Calculated properties

At the PBEsol with the coupling to phonons level, rock-salt InSe (space group Fm-3m) shows an electronic specific heat coefficient γ of 4.49 mJ/(mol K²). At the r2SCAN+rVV10 level, the (10-1) Tl2Sn2S5 surface (space group C2/c, monoclinic) shows an E_surf of 0.36 J/m^2. At the DFT (r2SCAN) level, InWN2 (space group P-6m2, hexagonal) shows a formation energy from the elements of -0.31 eV/atom. At the hybrid DFT (HSE06) level, ThTi3O8 (space group P2/c, monoclinic) shows an ion-clamped dielectric constant of 5.23, a frequency of the lowest Γ-point optical mode of 94 cm-1 and a highest Γ-point phonon frequency including LO–TO splitting of 855 cm-1. According to r2SCAN+D4, ZrCl2 (space group P6_3/mmc, hexagonal) (temperature: 300) has a lattice thermal conductivity κL in the c direction at room temperature from the phonon BTE with the r2SCAN functional of 1.21 W m⁻¹ K⁻¹ and an increase in lattice thermal conductivity on isotopic purification at room temperature (dispersion-corrected r2SCAN) of 9.3 %. According to DFT (r2SCAN), HfNbBi2 (space group P4/nmm, tetragonal) has a plasma energy ħω_p (r2SCAN) of 3.61 eV, a r2SCAN resistivity of a square wire of width 8 nm at room temperature of 24.7 μΩ-cm, a phonon-limited resistivity at 77 K from the Ziman formula (r2SCAN) of 3.35 μΩ-cm, a r2SCAN Drude scattering time τ at room temperature of 23.1 fs, a r2SCAN phonon-limited TCR at room temperature of 0.346 % per K and an electrical resistivity anisotropy ratio (max/min) of 25.70. According to DFT (r2SCAN), MgNi2Pb (space group Fm-3m) has a mass per unit volume of 9.58 g/cm3, an energy relative to competing phases of 147 meV/atom, an E_coh of 3.44 eV/atom and an electronic DOS g(EF) of 0.52 per eV per atom. According to Boltzmann equation in r2SCAN, CaPtSn2O6 (space group Cmmm, orthorhombic) (temperature: 300) (remark: without scattering by electrons) has a directionally averaged lattice thermal conductivity κL at room temperature from the r2SCAN phonon BTE of 18.92 W m⁻¹ K⁻¹, a minimum over directions of the lattice thermal conductivity κl at room temperature from r2SCAN Boltzmann transport of 15.94 W m⁻¹ K⁻¹ and a max-to-min anisotropy ratio of the phonon thermal conductivity at room temperature from r²SCAN BTE calculations of 1.29. In experiments on SiC (phase not stated), the formation enthalpy is -62.76 kJ/mol (298 K). At the hybrid DFT (HSE06) level, SiC (space group P-3m1, trigonal) shows a formation energy from the elements of -0.21 eV/atom. At the hybrid DFT (HSE06) level, Cu2BeSnSe4 (space group I-4, tetragonal) shows a calculated Eg (direct) of 1.20 eV and a calculated band gap including spin-orbit coupling of 1.11 eV. Measurements on CaSe (cubic, Fm-3m) find a formation enthalpy of -364 kJ/mol. At the DFT (r2SCAN) level, CaSe (space group P6_3/mmc, hexagonal) shows a formation energy from the elements of -2.25 eV/atom. According to DFT (r2SCAN), the (001) Pd5Au2O8 surface (space group C2/m, monoclinic) (remark: may be polar) has an E_surf of 1.22 J/m^2. At the r2SCAN+rVV10 level, KSmO2 (space group I4_1/amd, tetragonal) shows a mean atomic volume of 16.3 Å3/atom. According to r2SCAN+rVV10, BiSbAs2 (space group P3m1) has a bulk modulus B0 of 33 GPa. According to r2SCAN+U, quasi-harmonic to first order, MgRh2TiO6 (space group R3, rhombohedral) has a mean linear thermal expansivity α (r2SCAN+U, T = 300 K) of 5.9 ppm/K, a mean linear thermal expansion coefficient from 300 to 1000 K calculated with r2SCAN+U of 7.5 ppm/K, a thermodynamic Grüneisen parameter at room temperature from r2SCAN with a Hubbard U correction of 1.28 and an isochoric thermal pressure coefficient γV at room temperature from r2SCAN with a Hubbard U correction of 3.76 MPa/K. At the derived from displacements and Berry phases for the dielectric response (r2SCAN+U) level, Al2CrV3O12 (space group C2/m, monoclinic) shows a lowest polar transverse optical phonon frequency ωTO of 159 cm-1.